Crystal, System, Functional, Remark, Stable charge state q for any E_F in the a-In3GaZn2O8 gap [e]
Al on In's site near the interface of amorphous Al2O3 on amorphous In3GaZn2O8, "0.1 Å into the amorphous Al2O3 from interface 1, at a site bonded to 5 O", TASK, one site in one model; shallow levels aren't counted, 0.00